First-principles data

| formula | space group | case | functional | remark | result |
|---|---|---|---|---|---|
| Ni$_{2}$Ge$_{3}$O$_{8}$ | C2/m, No. 12 | (100) surface plane, 9.4 Å slab | HSE | - | average nearest-neighbour interatomic distance 1.869 Å; film thickness (nucleus to nucleus) 7.903 Å; shortest interatomic distance 1.839 Å |
| MnCo2Al3 | P4/mmm | (110) surface, 6.0 Å film | GGA-PBEsol | - | average nearest-neighbour interatomic distance 2.414 Å; film thickness (nucleus to nucleus) 4.224 Å; shortest interatomic distance 2.347 Å |
| SrBiSe$_{2}$F | P4/nmm, No. 129 | atomically thin sheet, number of layers: 2 | HSE06+D3 | - | average nearest-neighbour interatomic distance 2.633 Å; thickness between the outermost atoms 26.36 Å; average layer-to-layer distance 14.69 Å |
| IrNi$_{2}$Sb$_{6}$ | P$\bar{3}$1m, No. 162 | (10$\bar{1}$1) surface plane, 11.3 Å slab | r²SCAN | - | average nearest-neighbour interatomic distance 2.532 Å; film thickness (nucleus to nucleus) 10.33 Å; shortest interatomic distance 2.435 Å |
| BaCuGe3 | I4mm | (100) surface, 9.0 Å film | r²SCAN | - | average nearest-neighbour interatomic distance 2.666 Å; film thickness (nucleus to nucleus) 7.002 Å; shortest interatomic distance 2.381 Å |
| Ba$_{6}$Pd$_{2}$Zn | P$\bar{3}$1m, No. 162 | (11$\bar{2}$0) surface plane, 3.9 Å slab | r²SCAN | - | average nearest-neighbour interatomic distance 3.042 Å; film thickness (nucleus to nucleus) 2.282 Å; shortest interatomic distance 2.947 Å |
| CaAuAs | P$\bar{6}$m2, No. 187 | (11$\bar{2}$0) surface plane, 19.5 Å slab | r²SCAN | - | average nearest-neighbour interatomic distance 2.712 Å; film thickness (nucleus to nucleus) 17.93 Å; shortest interatomic distance 2.462 Å |
| W$_{2}$Cr | I4/mmm, No. 139 | (101) surface plane, 11.6 Å slab | r²SCAN | - | average nearest-neighbour interatomic distance 2.548 Å; film thickness (nucleus to nucleus) 10.36 Å; shortest interatomic distance 2.437 Å |
| Ti2Pd2Ag | P4/mbm | (100) surface, 7.4 Å film | r²SCAN | - | average nearest-neighbour interatomic distance 2.640 Å; film thickness (nucleus to nucleus) 5.758 Å; shortest interatomic distance 2.548 Å |
| LiCdBO3 | P-1 | (001) surface, 5.5 Å film | HSE | - | average nearest-neighbour interatomic distance 1.578 Å; film thickness (nucleus to nucleus) 3.348 Å; shortest interatomic distance 1.362 Å |
| ordered Hf$_{0.5}$Zr$_{0.5}$S$_{1.25}$Te$_{0.75}$ | Pm, No. 6 | atomically thin sheet, 1L nanosheet | r2SCAN+D3(BJ) | - | average nearest-neighbour interatomic distance 2.632 Å; thickness between the outermost atoms 3.918 Å; lattice parameter a 3.711 Å; unit cell dimension b 13.08 Å |
| Nb2CuSi2 | Immm | (100) surface, 12.8 Å film | r²SCAN | - | average nearest-neighbour interatomic distance 2.441 Å; film thickness (nucleus to nucleus) 11.26 Å; shortest interatomic distance 2.296 Å |
| Fe4CoPt3 | I4/mmm | (100) surface, 7.5 Å film | r²SCAN | - | average nearest-neighbour interatomic distance 2.530 Å; film thickness (nucleus to nucleus) 6.095 Å; shortest interatomic distance 2.450 Å |
| Mg4Pd5Bi | P4/mmm | (101) surface, 9.5 Å film | r²SCAN | - | average nearest-neighbour interatomic distance 2.674 Å; film thickness (nucleus to nucleus) 8.596 Å; shortest interatomic distance 2.590 Å |
| dicalcium cuprate (Ca$_{2}$CuO$_{3}$) | Immm, No. 71 | (100) surface plane, 8.1 Å slab | r²SCAN | - | average nearest-neighbour interatomic distance 2.002 Å; film thickness (nucleus to nucleus) 6.603 Å; shortest interatomic distance 1.892 Å |
| TaRuSi | P2$_{1}$/m, No. 11 | (010) surface plane, 5.6 Å slab | r²SCAN | - | average nearest-neighbour interatomic distance 2.443 Å; film thickness (nucleus to nucleus) 4.500 Å; shortest interatomic distance 2.296 Å |
| MgFe$_{6}$Ge$_{4}$ | - | (0001)-oriented film, ~13 Å thick, indexed on the ordered crystal's axes, outermost Ge replaced by Sn | GGA-PBEsol | - | average nearest-neighbour interatomic distance 2.476 Å; thickness between the outermost atoms 12.48 Å; separation between a replacement atom and the closest atom in the rest of the thin film 2.717 Å |
| CrAsTe | Pca2$_{1}$, No. 29 | (100) surface plane, 9.4 Å slab | HSE | - | average nearest-neighbour interatomic distance 2.541 Å; film thickness (nucleus to nucleus) 7.965 Å; shortest interatomic distance 2.471 Å |
| LaYAsSb | R3m, No. 160 | (11$\bar{2}$0) surface plane, 8.6 Å slab | r²SCAN | - | average nearest-neighbour interatomic distance 2.903 Å; film thickness (nucleus to nucleus) 6.962 Å; shortest interatomic distance 2.808 Å |
| CuFeSb | P4/nmm | (100) surface, 5.8 Å film | r²SCAN | - | average nearest-neighbour interatomic distance 2.576 Å; film thickness (nucleus to nucleus) 4.207 Å; shortest interatomic distance 2.506 Å |
| VFePt$_{2}$ | Pmmn, No. 59 | (100) surface plane, 4.3 Å slab | GGA-PBEsol | doubtful | average nearest-neighbour interatomic distance 2.513 Å; film thickness (nucleus to nucleus) 2.220 Å; shortest interatomic distance 2.508 Å |
| La$_{3}$In$_{2}$Ga | P$\bar{3}$m1, No. 164 | (10$\bar{1}$0) surface plane, 4.7 Å slab | r²SCAN | - | average nearest-neighbour interatomic distance 3.238 Å; film thickness (nucleus to nucleus) 3.123 Å; shortest interatomic distance 3.210 Å |
| Cs$_{2}$MoOCl$_{5}$ | I4mm, No. 107 | (100) surface plane, 14.3 Å slab | HSE | - | average nearest-neighbour interatomic distance 2.501 Å; film thickness (nucleus to nucleus) 14.23 Å; shortest interatomic distance 1.660 Å |
| CsO$_{2}$Cl | Cmcm, No. 63 | (100) surface plane, 6.5 Å slab | r²SCAN | - | average nearest-neighbour interatomic distance 1.932 Å; film thickness (nucleus to nucleus) 5.479 Å; shortest interatomic distance 1.557 Å |